DFT results

Compound & Space group & Theory & Reflectance (450 nm) [%] & Reflectance (550 nm) [%] & Reflectance (633 nm) [%] & Reflectance (650 nm) [%] \\
\hline
AuMg₂SnSr & I4mm, tetragonal & r²SCAN & 58 & 62 & 57 & 56 \\
MoW & C2/m, monoclinic & r²SCAN & 56 & 57 & 58 & 58 \\
Au₅SnY₆ & Cmmm, orthorhombic & r²SCAN & 41 & 45 & 47 & 47 \\
MgScSi & I4/mmm, tetragonal & r²SCAN & 46 & 51 & 49 & 48 \\
CaAg4In2Ga & R-3m & r²SCAN & 74 & 70 & 70 & 71 \\
B₂CoHf₂ & Cmmm, orthorhombic & r²SCAN & 46 & 42 & 41 & 41 \\
HfB12 & Fm-3m & r²SCAN & 29 & 17 & 45 & 55 \\
Ir4Au2B3 & Amm2 & r²SCAN & 49 & 50 & 49 & 50 \\
CaSi₂Y₂ & P4/mbm, tetragonal & r²SCAN & 45 & 45 & 47 & 47 \\
Co₂Pd & Fd3̄m, cubic & r²SCAN & 59 & 59 & 58 & 57 \\
BaCuGaMg & R3m, rhombohedral & r²SCAN & 41 & 45 & 56 & 55 \\
Sn₅Ti₆ & P6₃/mmc, hexagonal & r²SCAN & 45 & 45 & 49 & 49 \\
ScS (scandium monosulfide) & P6₃/mmc, hexagonal & r²SCAN & 48 & 63 & 68 & 68 \\
Au₂Ge₃Sr₂ & Cmcm, orthorhombic & r²SCAN & 52 & 48 & 44 & 44 \\
ScZnZr₂ & Cm, monoclinic & r²SCAN & 56 & 57 & 56 & 57 \\
AuNbPd & I4mm, tetragonal & r²SCAN & 49 & 62 & 66 & 67 \\